Computed values

Formula, Symmetry, Method, Remark, Energy relative to the composition-weighted average of MnFeAs and MnRuAs in their P-62m forms [meV/atom]
Mn3FeRu2As3, "Amm2, No. 38", PBE+rVV10L, doubtful: it includes the strain energy of another functional's geometry, 2.732